{"formula": "hydroxylated monoclinic HfO2(-111), with 2.3 terminal OH and 2.3 bridging OH per nm², then modified (OH replaced by F: 3.1 per nm²)", "case": "recoil ejection of F from the surface, kick along the outward normal to the F atom, which has 2 F-Hf bonds to the surface and lies 1.11 Å below the highest atom, 1.31 nm² cell at 0 K", "xc": "DFT (r2SCAN)", "⟨d(F-Hf)⟩ to the surface before the kick [Å]": 2.11, "q(F) of the kicked atom (Bader partitioning, before recoil) [e]": -0.74, "mean Bader charge on the bonded Hf neighbors before the kick [e]": 2.67}